Computed values

| Crystal | Space group | Theory | Elastic modulus c11 [GPa] | Elastic modulus c12 [GPa] | Elastic modulus c13 [GPa] | Elastic modulus c33 [GPa] | Elastic modulus c44 [GPa] | Elastic modulus c66 [GPa] |
|---|---|---|---|---|---|---|---|---|
| SnMgAg2Te4 | I-42m | r2SCAN+rVV10 | 51.8 | 38.8 | 37.6 | 53.6 | 17.1 | 18.0 |